[DFT-r2SCAN] K3B9C19N4 (space group P-6m2): magnetic moment = 0.0 μB/atom
[DFT-r2SCAN] Co2 Ni7 Si3 (space group P4/mmm, #123): bulk modulus B = 233 GPa
[DFT-r2SCAN] Ta2N (space group P-3m1), no spin: crystal density = 15.60 g cm⁻³, E_coh = 7.77 eV per atom, DOS at EF = 0.376 per eV per atom; vs expt.: Ta2N (P63/mmc): cohesive energy = 7.98 eV per atom (atomization enthalpy at 298 K, thermochemical cycle); Ta2N (hexagonal, P63/mmc): density = 15.86 g/cm³ (theoretical density)
[DFT-r2SCAN] Ir3 Ru3 V1(11-20) surface (space group P63/m, #176): E_surf = 3.3 J/m^2
[r2SCAN+rVV10] Al2 Sn1 Te1 (space group I-42d, #122): crystal density = 4.15 g cm⁻³, energy above the lowest-energy combination of other phases = 82 meV per atom, E_coh = 3.50 eV per atom
[r2SCAN+rVV10] As2 Os2 Se1 Te1 (space group P21, #4): energy above the lowest-energy combination of other phases = 17 meV per atom
[DFT-r2SCAN] Gd1 O24 Sc14 Ti1 (space group P1, #1): E_f = -3.8 eV per atom
[HSE06 (on a learned potential's structures, which DFT didn't relax again where its forces were small, with any size correction from that potential's own relaxations, and in HSE06's lattice)] Ba7 Hf6 Nb2 O24 (space group R-3m, #166), ion: Cu, by: interstitial, directions: 1: HSE06 diffusion barrier for interstitial copper along the most favourable path = 3.55 eV